{"formula": "germanium (Ge)", "sg": "Fd-3m", "case": "cleavage through a sheet of Sn on Ge sites in the (111) plane, Γ_Sn = 1.79 nm⁻² (1 per 4 primitive 2D cells), cell charge q = 0, cut between atomic planes spaced by 2.46 Å, post-cleavage state with Sn on the geometry-optimized surface", "xc": "r2SCAN meta-GGA", "partial charge on tin from Bader analysis [e]": 0.34, "closest Sn-Ge contact [Å]": 2.694, "z(Sn) − z(topmost host atom) [Å]": 0.29}
{"formula": "extra Sn atom in PSG with P:Si = 1:8", "case": "0 charge state, average over supercells", "xc": "r2SCAN meta-GGA", "remark": "the glass is a bond-switching model; charge or spin leaves the guest in some cells", "Q_Bader(Sn) at the saddle point of the migration path [e]": 1.05, "total spin magnetic moment at the top of the migration barrier [Bohr magnetons]": 0.0, "nearest-neighbor distance of Sn at the transition state of migration [Å]": 2.24, "host strain energy at the saddle point of the hop [eV]": 5.29}
{"formula": "Sn substituted at the Ta position in non-crystalline Ir45Ta55", "case": "averaged over the different sites", "xc": "r2SCAN meta-GGA", "remark": "a learned potential made the glass", "atoms-in-molecules (AIM) charge on Sn [e]": -0.01, "Bader region volume of the Sn atom [Å³]": 17.1, "magnetic moment of Sn [Bohr magnetons]": 0, "nearest-neighbor distance of Sn [Å]": 2.67}
{"formula": "Nb4N3", "sg": "I4/mmm", "case": "vacancy-mediated Sn diffusion, Nb-site substitutional–vacancy pair, vacancy also on the Nb site", "xc": "r2SCAN meta-GGA", "Bader charge on Sn in the most stable configuration [e]": 0.24, "local magnetic moment on Sn in the most stable configuration [Bohr magnetons]": 0, "defect relaxation volume in the ground state [Å³]": 0.6, "nearest tin-nitrogen separation in the lowest-energy state [Å]": 2.22}
{"formula": "hafnium(III) nitride (HfN)", "sg": "Fm-3m", "case": "Sn diffusing interstitially", "xc": "r2SCAN meta-GGA", "q_Bader(Sn) at the transition state [e]": -0.17, "magnetic moment of Sn at the transition state [Bohr magnetons]": 0, "saddle-point relaxation volume [Å³]": 38.4, "minimum Sn-N distance at the transition state [Å]": 2.08, "minimum Sn-Hf distance at the transition state [Å]": 2.40}
{"formula": "zinc blende indium monophosphide", "case": "pair made of Sn incorporated on the In sublattice and a P vacancy, charge +2, atom: Sn with 3 P at 2.60 to 2.61 Å, part of the defect", "xc": "r2SCAN meta-GGA", "ground-state q_Bader(Sn) [e]": 0.57}
{"formula": "Sn atom dissolved interstitially in amorphous ZrO2", "case": "defect charge +2, energetically preferred site of each cell, arithmetic mean over cells", "xc": "r2SCAN meta-GGA", "remark": "a learned potential made the glass", "atoms-in-molecules (AIM) charge on Sn [e]": 1.48, "total magnetisation [Bohr magnetons]": 0.0}
{"formula": "hafnium diboride (HfB2)", "sg": "P6/mmm", "case": "Sn incorporated on the B sublattice", "xc": "r2SCAN meta-GGA", "partial charge on tin from Bader analysis [e]": -0.58, "local magnetic moment on Sn [Bohr magnetons]": 0, "Ω_rel [Å³]": 19.5, "closest Sn-B contact [Å]": 2.09, "closest Sn-Hf contact [Å]": 2.65}